First-principles data

| Formula | Symmetry | Theory | Elastic stiffness constant C<sub>44</sub> [GPa] | VRH Poisson's ratio | Longitudinal wave speed c<sub>L</sub> in a polycrystal [km s⁻¹] | v<sub>t</sub> (polycrystal) [km s⁻¹] | Debye temperature Θ<sub>D</sub> from the average sound velocity [K] |
|---|---|---|---|---|---|---|---|
| tetragonal MgCu<sub>2</sub>GeSe<sub>4</sub> | I-42m, no. 121 | PET-OMat-S (machine-learned potential) | 31.82 | 0.317 | 4.248 | 2.199 | 256.7 |
| trigonal Cd<sub>2</sub>HgSSe<sub>2</sub> | P3m1, no. 156 | PBEsol | 13.26 | 0.371 | 3.455 | 1.563 | 174.5 |